## ordered Mg0.25Cd0.5Hg0.25Te (space group Pm, #6), neutral vacancy on the tellurium sublattice (next to 3 Cd and 1 Mg), 32-atom cell
hybrid DFT (HSE06) results
mean outward NN displacement Δr around the defect: -0.249 Å
max. displacement of host atoms: 1.345 Å

## ZnBaGe3 (space group I4mm, #107)
PET-OMat-S (machine-learned potential) results
B0: 49 GPa

## Ti2HfC (space group Cmmm, #65), neutral vacancy on the hafnium sublattice, 36-atom cell
DFT (r2SCAN) results
mean outward NN displacement Δr around the defect: 0.022 Å
max. displacement of host atoms: 0.047 Å

## Sc2LuYO6 (space group R3, #146), neutral vacancy on the scandium sublattice (site 2 of 2), 40-atom cell, from the pure elements
PET-OMat-S (machine-learned potential) results
formation enthalpy: 12.83 eV

## Rh2Cr (space group Cmcm, #63), (0 1 0) surface, 13.7 Å film
DFT-PBEsol results
electronic DOS in a window of about ±0.2 eV centered on the Fermi energy: 1.326 states/eV per atom

## Au6CaSi2 (space group P4/mmm, #123), neutral vacancy on the silicon sublattice, 36-atom cell
DFT-PBEsol results
electronic DOS in a window of about ±0.4 eV centered on the Fermi energy: 0.327 states/eV per atom

## CrFeCoGa (space group F-43m), (110) surface, 6.0 Å film
vdW-DF results
remark: doubtful
magnetization M: 0.33 μ_B/atom

## Cu4Ba2GeSb3 (space group P-4m2, #115)
HSE12 results
electronic DOS in a window of about ±0.4 eV centered on the Fermi energy: 0.263 states/eV per atom

## t-NbLaO4, rhenium incorporated on the niobium sublattice, 1 in 8
DFT-PBEsol results
energy of substitution: 5.66 eV

## Mg7TiH16 (space group Fm-3m), neutral Ti interstitial, 24-atom cell, from the pure elements
DFT (r2SCAN) results
formation enthalpy: 1.37 eV

## BeP2 (space group P21/c, #14), (0 0 1) surface, 10.3 Å film
HSEsol results
calculated bandgap: 0.83 eV

## WBa2O3F4 (space group Cc, #9), arsenic incorporated on the oxygen sublattice (site 3 of 3), 1 in 12
DFT (r2SCAN) results
energy of substitution: 7.27 eV

## Sn4Se3S2 (space group Cm, #8)
hybrid DFT (HSE06) results
electronic DOS in a window of about ±0.4 eV centered on the Fermi energy: 0.342 states/eV per atom

## Al3Ga2InSb6 (space group R3, #146)
DFT (r2SCAN) results
formation enthalpy: -0.23 eV atom⁻¹

## Ga2SeSTe (space group Cc, #9)
hybrid DFT (HSE06) results
formation enthalpy: -0.65 eV atom⁻¹

## CoRaTeO6 (space group P312, #149)
DFT (r2SCAN) results
unit cell dimension a: 5.071 Å
lattice constant c: 6.019 Å

## LaCa2Se3 (space group P-3m1, #164), sulfur incorporated on the selenium sublattice (next to 3 Ca and 3 La), 1 in 12
PET-OMAD-S (machine-learned potential) results
energy of substitution: -0.33 eV

## AlIn5As2Sb4 (space group Pmm2, #25), neutral vacancy on the indium sublattice (site 5 of 5), 24-atom cell
DFT-PBEsol results
mean outward NN displacement Δr around the defect: -0.324 Å
max. displacement of host atoms: 2.206 Å

## BaSbO2Cl (space group Cmcm, #63)
DFT-PBEsol results
formation enthalpy: -2.17 eV atom⁻¹

## BaNiSn2 (space group R-3m), (11-20) surface, 6.5 Å film
r2SCAN+rVV10 results
WF: 3.34 eV

## Ta4NbMo5 (space group P4/mmm), (110) surface, 4.5 Å film
DFT (r2SCAN) results
⟨dNN⟩: 2.650 Å
slab thickness between the outermost nuclei: 2.160 Å
shortest interatomic distance: 2.642 Å

## LaCa4Se5 (space group I4/mmm, #139)
hybrid DFT (HSE06) results
remark: doubtful: it includes the strain energy of another functional's geometry
formation enthalpy: -2.18 eV atom⁻¹

## Al6Ni3PtCo2 (space group P2/m, #10), (1 0 0) surface, 18.3 Å film
DFT (r2SCAN) results
electronic DOS in a window of about ±0.2 eV centered on the Fermi energy: 0.378 states/eV per atom
spin polarization near EF: 0.56 %
largest local magnetic moment (spin contribution): 1.274 Bohr magnetons

## Fe2CoAl (space group F-43m), (110) surface, 8.0 Å film
optB88-vdW results
WF: 4.67 eV